| crystal | symmetry | functional | bulk modulus [GPa] |
|---|---|---|---|
| monoclinic AsSe2 | C2/m, No. 12 | r2SCAN+rVV10 | 30 |